{"formula": "monoclinic HfO2", "sg": "P2_1/c, #14", "case": "pair made of substitutional barium on the hafnium site and substitutional aluminum on the hafnium site, charge -3", "xc": "r²SCAN", "remark": "such values missed their lab check, which had only other elements", "initial-state Hf 4f binding-energy shift from the perfect crystal (one atom 2.9 Å from the defect's centre) [eV]": -0.59, "initial-state Hf 4f binding-energy shift from the perfect crystal (one atom 3.0 Å from the defect's centre) [eV]": -0.97}
{"formula": "HfSiO4", "sg": "I4_1/amd, #141", "case": "pair made of substitutional fluorine on the oxygen site and substitutional boron on the silicon site, charge 0", "xc": "r²SCAN", "remark": "such values missed their lab check, which had only other elements; the frozen core may make Hf's shifts 10 to 20% too large", "initial-state Hf 4f binding-energy shift from the perfect crystal (one atom 2.5 Å from the defect's centre) [eV]": 0.18, "initial-state Hf 4f binding-energy shift from the perfect crystal (one atom 3.1 Å from the defect's centre) [eV]": 0.06, "initial-state Hf 4f binding-energy shift from the perfect crystal (one atom 3.4 Å from the defect's centre) [eV]": -0.10, "initial-state Hf 4f binding-energy shift from the perfect crystal (one atom 3.8 Å from the defect's centre) [eV]": 0.09}